First-principles data

[r2SCAN] tantalum monocarbide [#225], freestanding (100) thin film (t = 0.89 nm), 4-atomic-layer-thick film (remark: not checked against measurements): excess energy over the bulk crystal (0 K) = 0.255 eV/atom, excess energy per nominal surface area (0 K) = 1.64 J/m²
[RPBE on rescaled r2SCAN geometries] niobium disilicide [#180], freestanding (101̄1) thin film (t = 0.78 nm), 20-layer slab, Si-terminated on both sides, outermost Si–Si interlayer spacing 0.67 Å before relaxation (remark: not checked against measurements; partly reconstructed from the ideal cut): excess energy over the bulk crystal (0 K, surplus atoms referred to diamond Si) = 0.430 eV/atom, excess energy per nominal surface area (0 K, surplus atoms referred to diamond Si) = 1.81 J/m²